First-principles data

transition state of the gas-phase oxidative addition Mo(EtCp)2 + NH3 → MoH(EtCp)2(NH2), on the triplet surface | ωB97X-D3(BJ) | d(N–H) of the breaking bond: 1.41 Å | Mayer bond order for the N-H bond being cleaved: 0.39 | Mo-N distance (forming bond): 2.11 Å | Mayer bond order (MBO) of the Mo–N bond being formed: 0.52 | Mo-H distance (forming bond): 1.73 Å | Mayer bond order (MBO) of the Mo–H bond being formed: 0.56